Calculated properties

[r2SCAN+rVV10] freestanding HfO2 membrane with (010) faces and 7 cation layers, derived from the polar oIII polymorph (Pca2_1), bare slab, polar direction along c (remark: this method missed its lab check): change from the bulk in the spacing between cation layers 1 and 2 (counted from the face with the higher vacuum level) = -3.4 %, change from the bulk in the spacing between cation layers 2 and 3 (counted from the face with the higher vacuum level) = 0.2 %, change from the bulk in the spacing between cation layers 3 and 4 (counted from the face with the higher vacuum level) = -0.6 %, change from the bulk in the spacing between cation layers 4 and 5 (counted from the face with the higher vacuum level) = 0.1 %, change from the bulk in the spacing between cation layers 5 and 6 (counted from the face with the higher vacuum level) = -2.2 %, change from the bulk in the spacing between cation layers 6 and 7 (counted from the face with the higher vacuum level) = 5.1 %
[RPBE//rev-vdW-DF2] Rh(211): N2H4* → 2 NH2* (remark: not checked against measurements): reaction energy (each species adsorbed separately) = -2.12 eV
[ωB97X-D3(BJ)] gaseous Au(PMe3)⁺, singlet, cation of: (trimethylphosphine)gold: Hirshfeld charge on the Au atom = 0.36 e, Hirshfeld charge on the trimethylphosphine ligand = 0.64 e
[PBEsol on HSE06 geometries] InGaZnO4 [P2/m, no. 10], nearest-neighbor v_O–N_O pair, Ga and Zn ordered in rows, charge 0, spin 1/2, on the O site with 2 Ga and 2 Zn at a mean 1.99 Å and the O site with 2 Ga and 2 Zn at a mean 2.03 Å, about C1 symmetry, nucleus: In with 6 O at 2.15 to 2.23 Å, 3.64 Å from the atom with the most spin (remark: this charge is never the stable one): quadrupole coupling eQVzz/h of ¹¹⁵In = 151 MHz, net spin on the atom (in its Voronoi cell) = 0.006 electrons
[r2SCAN+rVV10] bare Mo(110) slab, inhibitor layer of butylamine (bound by BuNH2 → C4H10N* + ½ H2), 1.54 nm² surface unit cell, packing density 0.7 molecules/nm²: work function = 4.19 eV
[hybrid DFT (HSE06)] 4H-SiC [P6_3mc, no. 186], W_Si, charge-state-specific ground-state geometry (remark: not checked against measurements): change in formation energy at a hydrostatic volume change of -1.5% (charge 0) = 171 meV, change in formation energy at a hydrostatic volume change of +1.5% (charge 0) = -166 meV, change in formation energy at -2% biaxial strain in the (001) plane (charge 0) = 496 meV, change in formation energy at +2% biaxial strain in the (001) plane (charge 0) = -492 meV, change in formation energy at -1% strain under uniaxial stress along [100] in the most favourable orientation (charge 0) = 96 meV, change in formation energy at +1% strain under uniaxial stress along [100] in the most favourable orientation (charge 0) = -101 meV
[hybrid DFT (HSE06)] La2Ni2Zn [Immm, no. 71], r2SCAN-optimized geometry with lattice parameters a < b < c: product ρλ of resistivity and mean free path (constant mean free path, along a) = 14.0 ×10⁻¹⁶ Ω m², product ρλ of resistivity and mean free path (constant mean free path, along b) = 15.8 ×10⁻¹⁶ Ω m², product ρλ of resistivity and mean free path (constant mean free path, along c) = 30.3 ×10⁻¹⁶ Ω m², product ρλ of resistivity and mean free path (constant mean free path, from the conductivity's mean over directions) = 17.9 ×10⁻¹⁶ Ω m²
[B2GP-PLYP-D3(BJ)//ωB97X-D3(BJ)] neutral Cl-loss channel leading to rearranged TaCl3(NSi2H6)⁻ in gas-phase DEA to TaCl4(NSi2H6) (remark: not checked against measurements): thermochemical threshold energy at 0 K = 1.95 eV